Q: What does r2SCAN give for Li3Ga2 [R-3m]?
A: The room-temperature resistivity is 12.4 uOhm cm.

Task: estimate the r2SCAN result for orthorhombic B2 Mo1 Nb1 Ti1 [Pmc2₁].
Answer: room-temperature resistivity 10.6 uOhm cm

Task: estimate the r2SCAN result for YbGa3 [P63/mmc].
Answer: room-temperature resistivity 22.6 uOhm cm

Q: What does r2SCAN give for thiospinel CuIr2S4 [Fd-3m]?
A: The room-temperature resistivity is 144.4 uOhm cm.

Task: estimate the r2SCAN result for hexagonal Al3 Be1 Mg3 Si2 [P6̄2m].
Answer: room-temperature resistivity 17.6 uOhm cm

Task: estimate the r2SCAN result for tetragonal As1 Te1 Zr1 [P4/nmm].
Answer: room-temperature resistivity 21.3 uOhm cm

Task: estimate the r2SCAN result for trigonal Li3 Pd2 Pt1 [P3̄m1].
Answer: room-temperature resistivity 4.0 uOhm cm

Q: What does PBEsol give for LiNiBeSi [F-43m]?
A: The room-temperature resistivity is 7.9 uOhm cm.

As measured, VB2 (P6/mmm) has a resistivity of 16 μΩ cm (AlB2 type, 293 K).
Task: estimate the PBEsol result for hexagonal vanadium diboride.
Answer: room-temperature resistivity 7.5 uOhm cm

Q: What does r2SCAN give for Mg2Ni3Si [R-3m]?
A: The room-temperature resistivity is 13.2 uOhm cm.

Task: estimate the r2SCAN result for LiBi [P4/mmm].
Answer: room-temperature resistivity 12.4 uOhm cm

Q: What does PBEsol give for Th2AgSb3 [P-4m2]?
A: The room-temperature resistivity is 65.1 uOhm cm.

Task: estimate the PBEsol result for hexagonal Ga2 Ir3 La1 [P6/mmm].
Answer: room-temperature resistivity 34.3 uOhm cm

Task: estimate the r2SCAN result for ZrIn2 [I41/amd].
Answer: room-temperature resistivity 23.8 uOhm cm

Q: What does r2SCAN give for half-Heusler MgCuBi?
A: The room-temperature resistivity is 17.7 uOhm cm.

Q: What does PBEsol give for cubic La4 P3 Se1 [Pm3̄m]?
A: The room-temperature resistivity is 25.9 uOhm cm.